- clean Si(001)-(2×1) surface, band of the antisymmetric Si-Cl stretch of Cl bonded to Si (one mode per cell) at the reacting site after the step SiH2Cl2(g) → SiHCl2* + H* (at the two atoms of one dimer (bare Si and bare Si)), cell area 2.4 nm²: DFT-PBEsol (remark: the product may have lower forms) harmonic wavenumber 556 cm-1